Calculated properties

With EAM (force field), we obtain for Fe2CoPd5 (P4/mmm) (+0.75% biaxial strain in the (100) plane) an energy relative to the unstrained cell of 1.356 meV/atom and a mean in-plane stress, positive in tension of 2.108 GPa.
With SevenNet-0 (machine-learned potential), we obtain for BaGd (Pm-3m, cubic) ((001) biaxial strain, ε∥ = +2%, ε⊥ = 0) an energy relative to the unstrained cell of 3.132 meV/atom and a mean in-plane stress, positive in tension of 0.502 GPa.
With PBEsol, we obtain for Ge3Ni8Si5 (Pm, monoclinic) (under biaxial strain of -2.25% in the (001) plane) (remark: doubtful) an energy relative to the unstrained cell of 12.32 meV/atom.
Calculations on Cd3S2Se (P3m1, trigonal) (under biaxial strain of -3% in the (10-10) plane) with Stillinger-Weber (force field) yield an energy relative to the unstrained cell of 18.76 meV/atom and a mean in-plane stress, positive in tension of -4.023 GPa.
Calculations on AlGa3O6 (R3, rhombohedral) ((0001) biaxial strain, ε∥ = +2%, ε⊥ = 0) with GFN1-xTB (tight binding) yield an energy relative to the unstrained cell of 8.771 meV/atom and a mean in-plane stress, positive in tension of 6.523 GPa.
Calculations on CuHfNaSe3 (Pnma, orthorhombic) (+3.6% [001] uniaxial strain) with PBEsol yield an energy relative to the unstrained cell of 7.231 meV/atom and a uniaxial stress, positive in tension of 2.994 GPa.
Calculations on Al3La2O9Y (Cmmm, orthorhombic) ((001) biaxial strain, ε∥ = +3.6%, ε⊥ = 0) with SevenNet-0 (machine-learned potential) yield an energy relative to the unstrained cell of 36.01 meV/atom and a mean in-plane stress, positive in tension of 13.72 GPa.
With PET-OMat-S (machine-learned potential), we obtain for Cs2RbInF6 (Fm-3m) (-4.5% uniaxial strain along [111], other dimensions held) an energy relative to the unstrained cell of 6.086 meV/atom and a uniaxial stress, positive in tension of -2.055 GPa.
With PET-OMat-S (machine-learned potential), we obtain for CuMg3O4 (Pm-3m, cubic) (under biaxial strain of -0.5% in the (001) plane) an energy relative to the unstrained cell of 0.401 meV/atom and a mean in-plane stress, positive in tension of -1.385 GPa.
Calculations on Ru2Si (Pnma) (-1% biaxial strain in the (100) plane) with PET-OMat-S (machine-learned potential) yield an energy relative to the unstrained cell of 3.659 meV/atom and a mean in-plane stress, positive in tension of -4.268 GPa.
Calculations on zinc blende AsGa (under biaxial strain of -1.5% in the (110) plane) with bond-order (force field) yield an energy relative to the unstrained cell of 4.795 meV/atom and a mean in-plane stress, positive in tension of -2.279 GPa.
With PBEsol, we obtain for NbO5Ta (Pm, monoclinic) (+1% [001] uniaxial strain) an energy relative to the unstrained cell of 0.148 meV/atom and a uniaxial stress, positive in tension of 0.578 GPa.
Calculations on GeN8SiSn2Zn4 (P1, triclinic) (under biaxial strain of -2% in the (001) plane) with SevenNet-0 (machine-learned potential) yield an energy relative to the unstrained cell of 8.357 meV/atom and a mean in-plane stress, positive in tension of -5.331 GPa.
With SevenNet-l3i5 (machine-learned potential), we obtain for B2FeNi (Imma, orthorhombic) (under biaxial strain of +3% in the (001) plane) an energy relative to the unstrained cell of 14.02 meV/atom and a mean in-plane stress, positive in tension of 9.300 GPa.
With PBEsol, we obtain for TaNbAs2P2 (Cm) (+3% uniaxial strain along [001]) an energy relative to the unstrained cell of 10.29 meV/atom and a uniaxial stress, positive in tension of 6.608 GPa.
With r2SCAN+rVV10, we obtain for h-BN (under biaxial strain of +0.5% in the (0001) plane) an energy relative to the unstrained cell of 1.420 meV/atom and a mean in-plane stress, positive in tension of 5.518 GPa.
With PET-OMAD-S (machine-learned potential), we obtain for AuInSn (Amm2) (-2% uniaxial strain along [001]) an energy relative to the unstrained cell of 1.048 meV/atom and a uniaxial stress, positive in tension of -0.706 GPa.
With PET-MAD-S 1.6 (machine-learned potential), we obtain for AsGa6Sb5 (Cm, monoclinic) (under biaxial strain of +1% in the (001) plane) an energy relative to the unstrained cell of 1.892 meV/atom and a mean in-plane stress, positive in tension of 1.077 GPa.
With SevenNet-l3i5 (machine-learned potential), we obtain for Sr2MnCoO6 (Fm-3m) (-1.6% uniaxial strain along [110]) an energy relative to the unstrained cell of -8.218 meV/atom and a uniaxial stress, positive in tension of 1.012 GPa.
Calculations on a sheet of GeS2 (-1.5% uniaxial strain in its plane, at right angles to a shortest lattice vector) with vdW-DF-cx yield an energy relative to the unstrained cell of 2.408 meV/atom and a uniaxial stress, positive in tension of -1.268 N/m.
With PBE, we obtain for Ga3In5O12 (P1, triclinic) (under biaxial strain of +2% in the (001) plane) an energy relative to the unstrained cell of 6.064 meV/atom and a mean in-plane stress, positive in tension of 4.324 GPa.
Calculations on N2TaTi (P4/mmm, tetragonal) (under biaxial strain of +1.6% in the (001) plane) with revPBE (remark: doubtful) yield an energy relative to the unstrained cell of 10.82 meV/atom.
With PBEsol, we obtain for Ge3IrPd3Pt2 (Pm, monoclinic) (under biaxial strain of +1.5% in the (010) plane) (remark: doubtful) an energy relative to the unstrained cell of 2.715 meV/atom.
Calculations on Bi3SbTe6 (Pm, monoclinic) (-2.4% [100] uniaxial strain) with rev-vdW-DF2 yield an energy relative to the unstrained cell of 2.883 meV/atom and a uniaxial stress, positive in tension of -1.107 GPa.
With CHGNet 0.3.0+D3(BJ) (machine-learned potential), we obtain for InSe (R3m, rhombohedral) ((0001) biaxial strain, ε∥ = +1.5%, ε⊥ = 0) an energy relative to the unstrained cell of 2.567 meV/atom and a mean in-plane stress, positive in tension of 0.786 GPa.
Calculations on Mo2Se3Te (Imm2) (+1.5% biaxial strain in the (010) plane) with PBE+D3(BJ) yield an energy relative to the unstrained cell of 5.437 meV/atom and a mean in-plane stress, positive in tension of 2.837 GPa.
With MACE-MPA-0+D3(BJ) (machine-learned potential), we obtain for Ga2In4P3Sb3 (Cm, monoclinic) (under biaxial strain of -1.6% in the (001) plane) an energy relative to the unstrained cell of 3.424 meV/atom and a mean in-plane stress, positive in tension of -1.247 GPa.
With r2SCAN, we obtain for β′-MoO3 (P21/c) (-1% biaxial strain in the (001) plane) an energy relative to the unstrained cell of 0.990 meV/atom and a mean in-plane stress, positive in tension of -1.261 GPa.
With PBE, we obtain for GeSi (Pmma, orthorhombic) ([010], [100] shear strain component = +3.6%) an energy relative to the unstrained cell of 3.704 meV/atom and a shear stress of 1.500 GPa.
With PET-MAD-S 1.6 (machine-learned potential), we obtain for an isolated sheet of HfSe10Zr (biaxial strain ε∥ = +1%) an energy relative to the unstrained cell of 1.508 meV/atom and a mean in-plane stress, positive in tension of 0.612 N/m.
Calculations on CCaO3 (Pnma, orthorhombic) (under biaxial strain of +2.4% in the (001) plane) with PBE yield an energy relative to the unstrained cell of 3.506 meV/atom and a mean in-plane stress, positive in tension of 1.982 GPa.
Calculations on an isolated sheet of HfS4Zr (uniaxial strain εxx = +1.6%, x ∥ shortest lattice vector) with MACE-MPA-0 (machine-learned potential) yield an energy relative to the unstrained cell of 2.196 meV/atom and a uniaxial stress, positive in tension of 1.107 N/m.